Q: What does r2SCAN give for a (01-12) slab of trigonal AlSrGeF (P3m1)?
A: The surface energy σ is 0.8 J/m2.

Q: What does r2SCAN give for a (101) slab of orthorhombic OsHfSi (Ima2)?
A: The surface energy σ is 2.3 J/m2.

Q: What does r2SCAN give for the (11-22) surface of TiS (P-6m2)?
A: The surface energy σ is 1.6 J/m2.

Q: What does r2SCAN give for a (001) slab of orthorhombic Ga2CuLa (Cmmm)?
A: The surface energy σ is 1.2 J/m2.

Task: estimate the r2SCAN result for a (310) slab of antiperovskite InCo3N.
Answer: surface energy σ 1.5 J/m2

Task: estimate the r2SCAN result for the (100) surface of Au2SiO3 (Cmcm) (remark: may be polar).
Answer: surface energy σ 0.7 J/m2

Task: estimate the r2SCAN+rVV10 result for a (110) slab of tetragonal InZn2LiTe4 (I-42m).
Answer: surface energy σ 0.4 J/m2

Q: What does r2SCAN+U give for a (100) slab of CrLiSi2O6 pyroxene (C2/c)?
A: The surface energy σ is 1.4 J/m2.

Task: estimate the r2SCAN result for a (3-2-12) slab of rhombohedral AlAg3 (R3).
Answer: surface energy σ 1.2 J/m2

Task: estimate the r2SCAN result for a (21-30) slab of hexagonal Hg2MnTh6 (P-62m).
Answer: surface energy σ 1.1 J/m2

Q: What does r2SCAN give for a (301) slab of monoclinic MoZnO2 (C2/m)?
A: The surface energy σ is 0.7 J/m2.

Task: estimate the r2SCAN result for the (120) surface of Zr8O3N (P2/m).
Answer: surface energy σ 1.9 J/m2

Task: estimate the r2SCAN result for the (10-10) surface of CoGa4 (R-3m) (no spin) (remark: perhaps lowered by a distortion).
Answer: surface energy σ 1.0 J/m2

Q: What does r2SCAN give for a (001) slab of tetragonal HgPt5P (P4/mmm)?
A: The surface energy σ is 1.3 J/m2.

Task: estimate the r2SCAN+D4 result for a (0001) slab of rhombohedral Y2SeCl2 (R-3m).
Answer: surface energy σ 0.1 J/m2

Q: What does r2SCAN give for a (10-10) slab of hexagonal V2Ti2AlN3 (P6_3/mmc)?
A: The surface energy σ is 1.8 J/m2.

Q: What does r2SCAN give for a (104) slab of ThCr2Si2-type Co2ScSi2 (non-spin-polarized)?
A: The surface energy σ is 2.1 J/m2.

Task: estimate the r2SCAN result for the (11-1) surface of NbSbO5 (Cc).
Answer: surface energy σ 0.9 J/m2

Task: estimate the r2SCAN+rVV10 result for a (010) slab of orthorhombic ZnY4Te3 (Cmcm).
Answer: surface energy σ 0.4 J/m2

Task: estimate the r2SCAN result for the (105) surface of Ti3ON (Imm2).
Answer: surface energy σ 1.8 J/m2

Task: estimate the r2SCAN result for a (112) slab of infinite-layer FeSrO2.
Answer: surface energy σ 0.9 J/m2

Task: estimate the r2SCAN result for a (10-11) slab of hcp dysprosium.
Answer: surface energy σ 1.0 J/m2

Task: estimate the r2SCAN+rVV10 result for a (011) slab of monoclinic tin selenohypodiphosphate (Sn2P2Se6) (Pc).
Answer: surface energy σ 0.3 J/m2

Task: estimate the r2SCAN+rVV10 result for the (111) surface of Ca2BiF (P4/nmm).
Answer: surface energy σ 0.6 J/m2

Q: What does r2SCAN give for a (100) slab of cubic ZnSc3C (Pm-3m)?
A: The surface energy σ is 1.3 J/m2.

Task: estimate the r2SCAN+rVV10 result for a (110) slab of tetragonal SnGa4Sb2Te (I-4).
Answer: surface energy σ 0.7 J/m2

Q: What does r2SCAN give for a (110) slab of monoclinic MgNa2GeO4 (Pc) (remark: may be polar)?
A: The surface energy σ is 0.9 J/m2.

Q: What does r2SCAN give for a (111) slab of orthorhombic NaLaC2O6 (Pmc2_1)?
A: The surface energy σ is 0.8 J/m2.

Q: What does r2SCAN+rVV10 give for a (001) slab of tetragonal Sn5SbTe4 (I4/mmm)?
A: The surface energy σ is 0.3 J/m2.

Q: What does r2SCAN+rVV10 give for the (10-1) surface of Tl2Hg3Te4 (C2/c)?
A: The surface energy σ is 0.3 J/m2.

Q: What does r2SCAN give for the (041) surface of Fe2CoSn3 (Cmmm)?
A: The surface energy σ is 1.1 J/m2.

Q: What does r2SCAN+rVV10 give for a (114) slab of orthorhombic W3Ta (Immm)?
A: The surface energy σ is 4.1 J/m2.